DFT results

According to r2SCAN+rVV10, dicobalt hexacarbonyl tert-butylacetylene adsorbed on a full inhibitor layer of (dimethylamino)trimethylsilane (bound by SiMe3(NMe2) + H* → SiC3H9* + C2H7N; 2.8 per nm²), less one molecule per cell, on amorphous SiO2 with 4.1 OH per nm² (1.45 nm² cell) (remark: not checked against measurements; one patch of a glass that a learned potential made; the slab has a lower form) has a molecular ΔE$_{ads}$ (negative for binding) of -0.85 eV.
According to rev-vdW-DF2//r2SCAN+rVV10, bis(ethylcyclopentadienyl)ruthenium adsorbed on a full inhibitor layer of butanoic acid (bound by nPrCOOH → C4H7O2* + ½ H2; 5.6 per nm²) on clean TiN(100) (1.78 nm² cell) (remark: not checked against measurements) has a molecular ΔE$_{ads}$ (negative for binding) of -0.52 eV.